Simulation summary

crystal, space group, functional, lowest optical phonon at the zone centre (negative if imaginary) [cm⁻¹]
Hg3ZnSe4, P3m1, Stillinger-Weber (force field), 30.40
Hf2ZrBa3O9, "P-3m1, trigonal", MACE-MPA-0 (machine-learned potential), 84.72